Relaxed structures from a DFT study of an O vacancy near the interface of amorphous Y2O3 on amorphous SiO2

They can include metastable forms and reference structures, such as a clean host or a free molecule. Learned potentials proposed many of the starting structures, and made any amorphous part.

A periodic cell (O259Si70Y80), relaxed in HSE06:
409
Lattice="11 11 0 -11 11 0 0 0 24.2653" pbc="T T T"
Y -9.797 11.948 0.013
Y 1.205 11.951 0.006
Si 1.225 5.897 0.164
Si 1.232 16.885 0.164
Y -1.959 6.698 0.437
Y -1.962 17.686 0.423
O -0.602 2.279 0.543
O -0.239 5.295 0.522
Y -3.712 9.649 0.494
Y 7.29 9.639 0.499
O -0.603 13.284 0.539
O -0.235 16.291 0.527
Si -6.74 11.893 0.623
Si 4.261 11.885 0.631
O 1.287 7.433 0.708
O 6.946 7.545 0.656
O -4.056 7.555 0.665
O 1.299 18.423 0.699
O 2.366 5.152 1.042
O -2.295 11.27 1.019
O 8.703 11.266 1.017
O 2.374 16.143 1.04
O -5.336 11.28 1.069
O 5.655 11.257 1.087
Y -5.873 6.67 1.162
Y 5.126 6.665 1.157
O -5.497 15.558 1.222
O 5.511 15.563 1.227
O -1.865 8.588 1.458
O -1.86 19.573 1.458
O -3.065 3.065 1.694
O -7.17 8.362 1.702
O 3.832 8.359 1.7
O -7.734 12.591 1.729
O 3.265 12.589 1.731
O -3.071 14.057 1.696
O -10.224 11.081 1.914
O 0.774 11.086 1.907
Y 3.74 3.741 2.106
Y 3.747 14.738 2.105
Y -0.939 3.967 2.278
O -2.383 5.836 2.346
Y -0.951 14.957 2.271
O -2.392 16.817 2.325
O 6.85 9.643 2.634
O -4.162 9.657 2.625
Y -3.877 12.085 2.662
Y 7.129 12.086 2.655
Y 2.074 7.068 2.823
Y -0.866 9.993 2.787
Y 2.072 18.075 2.828
Y -0.861 20.982 2.789
Y -3.37 7.732 3.147
Y 7.638 7.715 3.143
O -5.458 13.675 3.117
O 5.549 13.672 3.107
Y -4.076 4.424 3.207
Y -4.08 15.42 3.213
O -5.118 6.442 3.289
O 5.881 6.437 3.282
Y -9.148 12.084 3.474
Y 1.847 12.086 3.468
O 0.45 2.849 3.56
Y -6.211 9.435 3.645
Y 4.784 9.433 3.633
O 0.444 13.854 3.562
O 3.305 5.204 3.655
O 0.722 8.622 3.721
O 3.302 16.201 3.655
O 0.73 19.629 3.737
O 0.511 5.742 3.793
O 0.514 16.759 3.814
O -2.139 11.517 3.963
O 8.863 11.508 3.959
O -2.211 3.812 4.35
O -1.974 8.768 4.45
O 3.285 10.745 4.413
O -7.704 10.751 4.422
O -2.216 14.814 4.356
O -7.631 7.928 4.47
O 3.365 7.929 4.468
O -4.955 11.368 4.497
O 6.038 11.36 4.481
O -1.971 19.753 4.452
O -8.061 13.549 4.878
O 2.939 13.548 4.871
Y 1.667 4.352 5.035
Y -0.565 7.205 4.961
Y 1.661 15.349 5.034
Y -0.551 18.218 4.995
Y -1.049 2.051 5.107
Y -1.052 13.058 5.113
Y 4.569 6.207 5.174
O -4.708 8.401 5.235
O 6.293 8.377 5.235
Y -5.931 13.191 5.19
Y 5.069 13.184 5.177
Y 4.56 17.194 5.172
O -10.346 11.372 5.292
O 0.646 11.369 5.285
Y -9.038 9.37 5.437
Y 1.942 9.363 5.422
Y -3.417 10.244 5.398
Y 7.574 10.228 5.375
O -4.997 15.314 5.386
O 5.996 15.305 5.373
O -1.858 6.267 6.399
O -1.834 17.251 6.427
O 0.471 3.02 6.533
Y -3.065 4.46 6.514
O 2.946 5.472 6.508
O 0.475 14.014 6.543
Y -3.061 15.458 6.535
O 2.93 16.48 6.506
O 0.682 7.871 6.612
O -2.727 13.165 6.611
O 8.274 13.166 6.598
O 0.683 18.919 6.642
Y 2.106 12.442 6.751
Y -8.897 12.456 6.763
O -6.702 12.529 7.186
O 4.301 12.507 7.167
O -6.842 8.196 7.393
O 4.178 8.179 7.396
O -4.369 10.45 7.449
O 6.634 10.432 7.429
Y -4.66 7.985 7.468
Y 6.372 7.981 7.477
O -8.847 10.395 7.527
O 2.15 10.376 7.511
O -4.36 5.868 7.938
Y 2.329 7.021 7.963
O -4.337 16.866 7.973
Y 2.323 18.021 7.978
Y 0.051 20.958 8.339
Y -1.035 6.737 8.363
O -2.008 8.897 8.392
Y 0.05 9.986 8.352
Y -6.669 10.287 8.411
Y 4.333 10.269 8.398
Y -3.348 12.193 8.412
Y 7.654 12.174 8.387
Y -1.046 17.717 8.407
O -2.026 19.862 8.406
Y -0.128 3.243 8.617
O -1.953 4.498 8.584
Y -0.104 14.241 8.637
O -1.95 15.48 8.622
O 0.818 5.329 8.704
O 0.828 16.327 8.729
O -1.102 1.114 8.905
O 2.095 2.208 8.947
O -1.102 12.13 8.936
O 2.105 13.174 8.934
Y -6.724 13.876 8.876
Y 4.286 13.857 8.852
O 0.592 8.121 9.179
O 0.579 19.109 9.204
O -4.504 13.902 9.347
O 6.509 13.895 9.308
O -5.135 8.739 9.514
O 5.872 8.728 9.52
Y -3.763 4.944 9.806
Y -3.766 15.94 9.845
O -6.41 12.063 9.929
O 4.606 12.052 9.915
O -2.401 6.871 10.318
O 2.769 6.97 10.281
Y -3.167 9.089 10.287
Y 7.834 9.073 10.313
O -7.764 9.719 10.349
O 3.24 9.708 10.336
O 2.77 17.987 10.283
O -10.293 10.629 10.354
O 0.708 10.628 10.361
O -2.405 17.854 10.362
O -3.265 11.247 10.477
O 7.739 11.238 10.464
O 3.608 15.151 10.598
O 3.599 4.135 10.661
Y 1.617 5.189 10.667
Y 1.63 16.201 10.695
Y 2.555 11.775 10.846
O 0.09 3.394 10.909
Y -8.458 11.786 10.851
O 0.158 14.4 10.929
O 5.496 5.94 11.13
O -5.483 5.963 11.059
Y -6.42 8.042 11.146
Y 4.581 8.028 11.143
Y 1.34 8.593 11.097
Y -1.106 11.739 11.103
Y 9.895 11.734 11.077
Y 1.339 19.602 11.111
O -0.022 6.508 11.467
Y -4.855 12.552 11.518
Y 6.161 12.556 11.488
O -0.022 17.492 11.492
O -1.253 9.469 11.619
O -1.246 20.464 11.633
Si -1.605 6.406 11.664
Si 4.664 15.742 11.711
Si -1.602 17.388 11.707
Si 4.645 4.719 11.79
O -2.253 4.908 11.835
O -2.263 15.897 11.89
O 8.324 13.299 12.037
O -2.71 13.295 12.069
O 5.673 14.573 12.085
O -5.346 14.552 12.17
O 0.81 1.466 12.4
O 6.443 9.036 12.381
O -4.591 9.061 12.386
O 0.853 12.447 12.396
Si 0.431 3.01 12.453
Si 0.48 13.992 12.474
O -6.901 11.9 12.565
O 4.137 11.918 12.555
O -7.913 8.378 12.822
O 3.087 8.392 12.812
Si -2.291 3.611 12.858
O 1.594 4.086 12.863
O -2.065 7.346 12.925
Si -2.286 14.589 12.902
O 1.65 15.044 12.938
O 3.708 16.42 12.921
O 3.694 5.373 13.025
O -2.041 18.338 12.965
Si -1.472 8.858 13.092
Si -1.442 19.848 13.107
O -0.777 14.327 13.431
O -0.791 3.388 13.457
Si 2.313 5.177 13.849
O -0.002 8.725 13.772
Si -4.127 9.727 13.781
Si 6.899 9.703 13.779
O -2.487 9.866 13.839
O 6.249 11.243 13.84
Si 2.394 16.189 13.839
O 0.049 19.71 13.752
O 8.539 9.841 13.87
O -4.788 11.264 13.861
O 1.324 6.469 13.974
Si -6.451 11.465 14.027
Si 4.595 11.472 14.012
O 1.345 17.43 13.991
O -3.249 4.051 14.052
O -3.174 15.025 14.155
Si -7.511 8.578 14.358
Si 3.461 8.61 14.352
O -6.9 10.036 14.583
O 4.095 10.061 14.568
Si 0.841 7.787 14.808
Si 0.866 18.761 14.806
O -6.484 7.44 14.927
O 4.455 7.468 14.962
O -4.41 8.902 15.149
O 6.576 8.884 15.139
O -6.975 12.519 15.135
O 4.143 12.542 15.134
O -4.062 6.304 15.234
O -4.173 17.272 15.2
O 2.385 4.652 15.35
O 2.132 8.594 15.277
O 2.171 19.531 15.3
Si -3.519 4.803 15.437
O 2.686 15.756 15.35
Si -3.649 15.78 15.483
Si -5.041 7.509 15.672
Si 5.913 7.511 15.674
O 0.102 15.196 15.963
O -0.021 7.501 16.133
O -4.887 14.942 16.073
O 6.294 14.981 16.135
O -0.032 18.523 16.113
O -2.124 4.787 16.278
Si 1.656 15.136 16.435
O 1.862 2.501 16.498
Si 1.367 4.034 16.468
O 2.033 13.586 16.493
O -2.401 15.806 16.529
Si -7.719 12.743 16.554
Si 3.415 12.772 16.557
O -1.642 13.299 16.833
O -1.523 2.269 16.864
Si -0.969 3.795 16.864
Si -1.164 14.838 16.914
O -5.192 7.465 17.303
O 5.807 7.471 17.308
O -8.142 11.375 17.289
O 2.933 11.418 17.28
O -4.159 12.694 17.301
O 6.961 12.691 17.316
O -6.688 13.636 17.415
O 4.459 13.649 17.419
Si -5.132 14.013 17.354
Si 6.015 14.022 17.38
Si -0.417 7.924 17.644
O -1.904 8.537 17.599
Si -0.412 18.889 17.641
O -1.909 19.479 17.636
O 1.619 4.934 17.819
O 1.74 15.942 17.841
Si -2.64 12.58 17.889
Si 8.473 12.558 17.92
O -6.823 9.321 17.991
O 4.194 9.335 17.997
O -4.209 9.71 18.108
O 6.815 9.711 18.113
O -2.081 11.099 18.145
O 8.989 11.055 18.145
Si -5.413 8.669 18.37
Si 5.602 8.679 18.376
O 0.537 8.981 18.416
O -0.636 15.04 18.443
O 0.53 19.941 18.434
O -0.739 4.11 18.466
O -0.377 6.611 18.543
Si -2.66 9.646 18.491
Si 8.362 9.624 18.504
O -0.336 17.545 18.491
Si -7.558 10.627 18.576
Si 3.473 10.651 18.576
O -4.724 14.847 18.682
O 6.42 14.84 18.716
Si 0.369 5.22 18.838
Si 0.443 16.18 18.812
O -6.523 11.653 19.267
O 4.519 11.657 19.277
O -2.656 13.35 19.314
O 8.433 13.28 19.373
O -8.607 10.141 19.699
O 2.398 10.179 19.681
Si 1.108 9.241 19.916
Si -3.872 14.225 19.914
Si 1.103 20.206 19.932
O -5.389 8.421 19.975
O 5.623 8.431 19.981
Si 7.23 14.186 19.958
O -2.497 9.242 20.06
O 8.504 9.244 20.081
O 0.899 16.221 20.343
O 0.866 5.253 20.357
O 1.387 7.844 20.71
Si -6.007 12.127 20.715
Si 5.031 12.131 20.726
O 6.192 13.245 20.748
O -4.862 13.259 20.733
O 1.386 18.811 20.724
O 0.066 10.088 20.829
O -3.301 15.393 20.842
O 0.063 21.057 20.842
O -3.222 4.355 20.902
O 3.275 6.059 21.04
O 3.295 17.038 21.043
Si 1.697 6.327 21.238
Si 1.714 17.295 21.24
O -2.614 6.889 21.34
O -5.342 10.816 21.347
O -2.625 17.889 21.349
Si -5.517 9.204 21.419
Si 5.484 9.202 21.43
O 5.666 10.814 21.373
Si -2.685 8.495 21.46
Si 8.312 8.493 21.477
O -7.249 12.768 21.511
O 3.786 12.784 21.507
O -5.115 6.068 21.628
O 5.859 6.099 21.651
Si -3.565 5.646 21.803
Si -3.596 16.655 21.797
Si 4.363 5.791 22.208
O -6.79 8.836 22.228
O 4.206 8.83 22.228
O -4.073 8.89 22.22
O 6.925 8.887 22.238
Si 4.391 16.781 22.206
Si -0.299 10.041 22.412
Si -0.301 21.029 22.426
O -1.539 8.944 22.546
O -6.607 15.175 22.497
O 4.425 15.17 22.521
O -1.543 19.933 22.568
O 1.307 6.095 22.782
Si -7.357 13.761 22.788
Si 3.665 13.757 22.796
O 1.319 17.057 22.781
O -0.807 11.46 23.037
O 10.191 11.453 23.039
O -3.235 5.274 23.333
O 1.006 9.782 23.269
O -2.976 12.89 23.328
O 8.025 12.894 23.332
O -3.243 16.251 23.314
O 1.005 20.776 23.284
O 2.212 2.717 23.42
O 2.228 13.712 23.414
O 4.021 6.601 23.536
O 4.05 17.603 23.527
Y -8.127 8.725 23.929
Y 2.866 8.725 23.928
O -6.262 13.179 23.923
O 4.751 13.168 23.935
O -7.713 10.901 24.115
O 3.285 10.9 24.116
Y -4.206 14.405 24.127
Y 6.801 14.417 24.125
Si -1.747 12.346 24.164
Si 9.254 12.345 24.166
